Calculated properties

We ran PBEsol on tetragonal Ga$_{2}$Te$_{3}$ (space group I4$_{1}$md, no. 109) (-0.75% (001) biaxial strain) and found that its lowest optical phonon at the zone centre (negative if imaginary) is 27.41 cm⁻¹.

When trigonal Mg$_{5}$ZnS$_{2}$Te$_{4}$ (space group P3m1, no. 156) (-1.2% (0001) biaxial strain) is calculated with PBEsol, the lowest optical phonon at the zone centre (negative if imaginary) is 20.93 cm⁻¹.

When Sr2In3Sn (space group Cm) is calculated with PET-OMAD-S (machine-learned potential), the lowest optical phonon at the zone centre (negative if imaginary) is 43.46 cm⁻¹.

We ran PET-MAD-S 1.6 (machine-learned potential) on triclinic Cs$_{3}$LuBrCl$_{5}$ (space group P1, no. 1) and found that its lowest optical phonon at the zone centre (negative if imaginary) is 31.68 cm⁻¹.

When monoclinic MgRuSi$_{2}$O$_{6}$ (space group C2/m, no. 12) is calculated with PBEsol, the lowest optical phonon at the zone centre (negative if imaginary) is -131.2 cm⁻¹.

When monoclinic ordered Zr$_{0.5}$Ti$_{0.5}$Te$_{2}$ (space group C2/m, no. 12) (+2.4% [100] uniaxial strain) is calculated with LDA, the lowest optical phonon at the zone centre (negative if imaginary) is 75.91 cm⁻¹.

We ran r2SCAN on monoclinic Mg$_{4}$TaNbN$_{6}$ (space group Cm, no. 8) (under an applied pressure of 2.5 GPa) and found that its lowest optical phonon at the zone centre (negative if imaginary) is 114.3 cm⁻¹, its mean electronic relative permittivity is 5.857 and its long-wavelength refractive index (mean over directions) is 2.420.

We ran PBEsol on hexagonal Fe$_{3}$MgSn$_{2}$ (space group P6/mmm, no. 191) and found that its lowest optical phonon at the zone centre (negative if imaginary) is 51.81 cm⁻¹.

We ran PET-MAD-S 1.6 (machine-learned potential) on Ca2CuO3 (space group Immm) (+1.5% uniaxial strain along [001], other dimensions held) and found that its lowest optical phonon at the zone centre (negative if imaginary) is 162.0 cm⁻¹.

We ran PET-OMat-S (machine-learned potential) on hexagonal ScTeH (space group P$\bar{6}$m2, no. 187) and found that its lowest optical phonon at the zone centre (negative if imaginary) is 210.9 cm⁻¹.

When tetragonal Cu$_{2}$GaBTe$_{4}$ (space group I$\bar{4}$, no. 82) (+1% [100] uniaxial strain) is calculated with r2SCAN, the lowest optical phonon at the zone centre (negative if imaginary) is 62.68 cm⁻¹.

We ran HISS+SOC on VZn2Al (space group P4/mmm) and found that its lowest optical phonon at the zone centre (negative if imaginary) is 167.7 cm⁻¹.